Simulation summary

Calculations on the gas-phase electron-impact dissociative ionization e + Mo(CO)3 → Mo(CO)2⁺ + CO + 2e with CCSD(T)//ωB97X-D3(BJ) (remark: not checked against measurements; a large triples correction) yield a thermochemical threshold at 0 K of 9.37 eV. Calculations on BiI⁺ formation from gas-phase BiI2 (e⁻ + BiI2 → BiI⁺ + I + 2e⁻) with PBE0-D3(BJ)//ωB97X-D3(BJ) (remark: not checked against measurements) yield a thermochemical threshold at 0 K of 9.61 eV. With PBE0-D3(BJ)//ωB97X-D3(BJ), we obtain for SnI3⁺ formation from gas-phase SnClI3 (e⁻ + SnClI3 → SnI3⁺ + Cl + 2e⁻) (remark: not checked against measurements) a thermochemical threshold at 0 K of 11.03 eV. With r2SCAN-D4//ωB97X-D3(BJ), we obtain for the gas-phase dissociative ionization e⁻ + RhMe → Rh + CH3⁺ + 2 e⁻ (remark: not checked against measurements; a ground state's spin is unsure; an atom's spin-orbit lowering may be too small) a thermochemical threshold at 0 K of 12.47 eV. Calculations on the reaction NbOCl2(g) + e⁻ → NbOCl(g) + Cl⁻(g) with PBE0-D3(BJ)//ωB97X-D3(BJ) (remark: not checked against measurements) yield a thermochemical threshold at 0 K of 1.26 eV. Calculations on the gas-phase dissociative ionization e⁻ + Ga(iPr) → Ga⁺ + iPr + 2 e⁻ with PBE0-D3(BJ)//ωB97X-D3(BJ) (remark: not checked against measurements) yield a thermochemical threshold at 0 K of 8.17 eV. With ωB97M-V//ωB97X-D3(BJ), we obtain for the gas-phase ion-pair formation e⁻ + CuH(vtms) → CuH⁻ + SiMe3(vinyl)⁺ + e⁻ (vtms: vinyltrimethylsilane) (remark: not checked against measurements) a thermochemical threshold at 0 K of 9.94 eV. With B2GP-PLYP-D3(BJ)//ωB97X-D3(BJ), we obtain for the gas-phase ion-pair formation e⁻ + NbO2Br → NbO2⁺ + Br⁻ + e⁻ (remark: not checked against measurements) a thermochemical threshold at 0 K of 8.60 eV. With r2SCAN-D4//ωB97X-D3(BJ), we obtain for the gas-phase dissociative electron attachment e⁻ + MoO(acac) → MoO + acac⁻ (acac: acetylacetonato) (remark: not checked against measurements; a ground state's spin is unsure) a thermochemical threshold at 0 K of 2.32 eV. With CCSD(T)//ωB97X-D3(BJ), we obtain for the electron-induced heterolytic cleavage AuF3 → AuF2⁺ + F⁻ in the gas phase (remark: not checked against measurements) a thermochemical threshold at 0 K of 10.63 eV. With ωB97M-V//ωB97X-D3(BJ), we obtain for the gas-phase dissociative electron attachment e⁻ + MoEtCl4 → MoCl4⁻ + C2H5 (remark: not checked against measurements) a thermochemical threshold at 0 K of -2.04 eV. Calculations on the gas-phase dissociative ionization e⁻ + InBr3(NHMe2) → InBr3 + HNMe2⁺ + 2 e⁻ with ωB97M-V//ωB97X-D3(BJ) (remark: not checked against measurements) yield a thermochemical threshold at 0 K of 9.63 eV. Calculations on the electron-induced heterolytic cleavage BClBr → BBr⁺ + Cl⁻ in the gas phase with CCSD(T)//ωB97X-D3(BJ) (remark: not checked against measurements) yield a thermochemical threshold at 0 K of 9.59 eV. With r2SCAN-D4//ωB97X-D3(BJ), we obtain for the gas-phase dissociative ionization e⁻ + PCl2(OtBu) → PCl(OtBu) + Cl⁺ + 2 e⁻ (remark: not checked against measurements) a thermochemical threshold at 0 K of 16.46 eV. With B2GP-PLYP-D3(BJ)//ωB97X-D3(BJ), we obtain for the gas-phase dissociative ionization e⁻ + Se(SiMe3) → Se + SiMe3⁺ + 2 e⁻ (remark: not checked against measurements) a thermochemical threshold at 0 K of 9.59 eV. Calculations on the gas-phase dissociative ionization e⁻ + Ru(cod)(CO)2 → Ru(CO)2⁺ + cod + 2 e⁻ (cod: 1,5-cyclooctadiene) with B2GP-PLYP-D3(BJ)//ωB97X-D3(BJ) (remark: not checked against measurements) yield a thermochemical threshold at 0 K of 10.81 eV. Calculations on the gas-phase dissociative ionization e⁻ + SnH3Me → SnH3 + CH3⁺ + 2 e⁻ with CCSD(T)//ωB97X-D3(BJ) (remark: not checked against measurements) yield a thermochemical threshold at 0 K of 12.73 eV. Calculations on the gas-phase ion-pair formation e⁻ + SiO(OH) → Si(OH)⁺ + O⁻ + e⁻ with r2SCAN-D4//ωB97X-D3(BJ) (remark: not checked against measurements) yield a thermochemical threshold at 0 K of 11.23 eV. With CCSD(T)//ωB97X-D3(BJ), we obtain for the reaction Si(OH)3(g) + e⁻ → Si(OH)2(g) + OH⁺(g) + 2e⁻ (remark: not checked against measurements) a thermochemical threshold at 0 K of 16.31 eV. With r2SCAN-D4//ωB97X-D3(BJ), we obtain for the gas-phase ion-pair formation e⁻ + As(O)H → AsH⁺ + O⁻ + e⁻ (remark: not checked against measurements) a thermochemical threshold at 0 K of 12.87 eV. With B2GP-PLYP-D3(BJ)//ωB97X-D3(BJ), we obtain for NiI⁺ formation from gas-phase NiHI (e⁻ + NiHI → NiI⁺ + H + 2e⁻) (remark: not checked against measurements; a ground state's spin is unsure; an electronic state is unsure) a thermochemical threshold at 0 K of 10.88 eV. With ωB97M-V//ωB97X-D3(BJ), we obtain for the gas-phase dissociative electron attachment e⁻ + Zn(OH)(iPr-amd) → Zn(iPr-amd)⁻ + OH (iPr-amd: N,N'-diisopropylacetamidinato) (remark: not checked against measurements) a thermochemical threshold at 0 K of 3.28 eV. With PBE0-D3(BJ)//ωB97X-D3(BJ), we obtain for the gas-phase ion-pair formation e⁻ + Zr(vinyl)(OMe)3 → Zr(OMe)3⁺ + C2H3⁻ + e⁻ (remark: not checked against measurements) a thermochemical threshold at 0 K of 8.67 eV. With r2SCAN-D4//ωB97X-D3(BJ), we obtain for the Cl-loss channel forming NbF2Cl⁻ in DEA to gaseous NbF2Cl2 (remark: not checked against measurements; a ground state's spin is unsure) a thermochemical threshold at 0 K of 2.96 eV.